DFT results

| compound | symmetry | system | method | remark | E_vac − E_F [eV] |
|---|---|---|---|---|---|
| TiAlV2C4 (010) | #12 | 4.4-Å-thick slab | hybrid DFT (HSE06) | doubtful: the cells may differ in a second way, such as a distortion that only some of them made, so their differences needn't come from the stated change | 4.61 |
| CoPt3Ni2 | C2/m | (100) surface, 12.9 Å film | rev-vdW-DF2 | - | 5.50 |